Simulation summary

Crystal; Space group; Case; experimental value; Theory; Remark; E_f [eV atom⁻¹]
zircon-type lutetium orthovanadate; -; -; -; DFT (r2SCAN); -; -3.3
scandium indium telluride (ScInTe₂); P6̄m2; superlattice period 2 + 2; -; DFT (LDA); doubtful: it includes the strain energy of another functional's geometry; -0.8
Nb-Ta-Al-Ga compound Nb₂Ta₂AlGa; P6̄m2; superlattice period 1 + 1; -; WC; doubtful: it includes the strain energy of another functional's geometry; -0.2
HgCu₂SbSe₄; I4̄2m; -; -; hybrid DFT (HSE06); doubtful: it includes the strain energy of another functional's geometry; -0.2
Co-Cu-Au-Ni compound CoCuAuNi₂; P4mm; superlattice period 1 + 1; -; hybrid DFT (HSE06); doubtful: it includes the strain energy of another functional's geometry; 0.1
Ta-Cu-Ni compound Ta₂Cu₃Ni₃; P6̄m2; -; -; DFT (r2SCAN); -; 0.0
Ta-V-Ir compound TaVIr₂; P4/mmm; superlattice period 1 + 1; -; TPSS; -; -0.5
magnesium cadmium carbide (MgCdC₃); P2/m; superlattice period 1 + 1; -; DFT (LDA); -; 0.7
LaYAs₂Te₂; Pmc2₁; superlattice period 1 + 1; -; DFT-PBEsol; -; -1.2
NbMo4; I4/m; -; -; DFT-PBEsol; -; -0.1
Hf-Au-Al compound Hf₂AuAl; I4/mmm; -; -; rVV10; doubtful: it includes the strain energy of another functional's geometry; -0.4
Hf2Pd2Ni2ZnGa; P-4m2; 2 + 2 superlattice; -; hybrid DFT (HSE06); doubtful: it includes the strain energy of another functional's geometry; -0.6
calcium platinum rhodium silicide (Ca₂PtRhSi₂); P4̄m2; superlattice period 1 + 1; -; hybrid DFT (HSE06); doubtful: it includes the strain energy of another functional's geometry; -0.9
AuSF; C2/m; -; -; r2SCAN+D3(BJ); -; -0.5
perovskite-type RbNbO3; Amm2; -; -; RPA@r2SCAN; -; -2.6
Sr₂Ag₂PBi; P3m1; -; -; PET-MAD-S 1.6 (machine-learned potential); -; -0.7
ZnGeP2; R3m; -; ZnGeP2 (I-42d): formation enthalpy -96.7 kJ/mol; DFT-PBEsol; -; -0.1
Ti-Pd-Pt compound Ti₂Pd₃Pt₃; R3̄m; superlattice period 1 + 1; -; LAK; doubtful: it includes the strain energy of another functional's geometry; -0.7
Nb-W compound NbW₃; Immm; -; -; DFT (r2SCAN); -; -0.1
Ba-Sr-Mg-Ag compound BaSrMg₆Ag₄; Pmma; superlattice period 2 + 2; -; DFT (r2SCAN); -; -0.2
cesium thallium nickel selenide (CsTlNiSe₂); Imm2; -; -; hybrid DFT (HSE06); -; -0.7
rhenium ditelluride (ReTe₂); P6₃/mmc; -; -; r2SCAN+rVV10; -; 0.2
dimanganese nitride (Mn₂N); Pnnm; -; -; SevenNet-0 (machine-learned potential); -; -0.3
Cd₄MgHgSe₄Te₂; Pmm2; superlattice period 1 + 1; -; DFT (LDA); doubtful: it includes the strain energy of another functional's geometry; -0.5
nickel copper antimonide (Ni₅CuSb₂); R3̄m; -; -; r2SCAN+rVV10; -; -0.1
Nb-Ru-Al compound NbRu₂Al; P4/mmm; -; -; hybrid DFT (HSE06); doubtful: it includes the strain energy of another functional's geometry; -0.8
Nb-Co-Cu compound NbCo₄Cu; F4̄3m; -; -; DFT (r2SCAN); -; 0.0
Ca₆SeTeS₄; C2; -; -; DFT (r2SCAN); -; -2.3
SrRhNiBiSb; P4/nmm; superlattice period 1 + 1; -; TPSS; doubtful: it includes the strain energy of another functional's geometry; -0.5
tin mercury selenide (SnHgSe₂); -; nanosheet; -; r2SCAN+rVV10; doubtful: it includes the strain energy of another functional's geometry; -0.1
ordered AlSe₀.₅S₀.₅; Cmmm; superlattice period 1 + 1; -; DFT (r2SCAN); -; -0.7
thorium tin lead sulfide (Th₂SnPbS₆); Pm; superlattice period 1 + 1; -; TPSS; doubtful: it includes the strain energy of another functional's geometry; -1.4